Computed values

BaBe2MgB2O6F2 (space group P-3) by PBEsol → enthalpy of formation -2.99 eV/atom
CrSn₁₂ (space group Im3̄) by HSE06 → mean atomic volume 26.4 Å3/atom
ordered Mg₁.₅Cd₀.₅Ag (space group P4/mmm) by r2SCAN → calculated band gap Eg 0.00 eV
CdSbSe2Cl (space group C2/m) by SOGGA → mean atomic volume 25.3 Å3/atom